Calculated properties

[MACE-MPA-0 (machine-learned potential)] YTiAu6 (Pmm2), neutral Y vacancy, 32-atom cell, from the pure elements: defect formation energy = 3.57 eV
[hybrid DFT (HSE06)] ZrNbNO3 (P21), neutral O vacancy (next to 2 Nb and 1 Zr), 24-atom cell, from the pure elements: defect formation energy = 5.60 eV
[BEEF-vdW] Co₃RuSi₈ (#69), neutral antisite Ru on the Si sublattice (Ru_Si), 24-site supercell, all Δμ = 0 relative to the elemental phases (remark: doubtful: it includes the strain energy of another functional's geometry): defect formation energy = 0.73 eV
[DFT (PBEsol)] Co₃Fe₄Ni (#47), neutral antisite Co on the Ni sublattice (Co_Ni), 32-site supercell, all Δμ = 0 relative to the elemental phases: defect formation energy = -0.27 eV
[hybrid DFT (HSE06)] Na2AuSn3 (P63/mmc), neutral Sn-on-Au antisite, 24-atom cell, from the pure elements (remark: doubtful: it includes the strain energy of another functional's geometry): defect formation energy = 1.33 eV
[PET-MAD-S 1.6 (machine-learned potential)] AsGa₄N₃ (#31), neutral Ga vacancy (V_Ga) (site 1 of 4), 32-site supercell, all Δμ = 0 relative to the elemental phases: defect formation energy = 5.20 eV
[DFT (PBEsol)] ordered In₀.₄Ga₀.₆As₀.₂Sb₀.₈ (#8), neutral antisite Sb on the Ga sublattice (Sb_Ga) (site 2 of 3), 30-site supercell, all Δμ = 0 relative to the elemental phases: defect formation energy = 1.61 eV
[PET-OMat-S (machine-learned potential)] ordered CsCuS₀.₅Se₀.₅ (#38), neutral antisite Cu on the S sublattice (Cu_S), 36-site supercell, all Δμ = 0 relative to the elemental phases: defect formation energy = 4.33 eV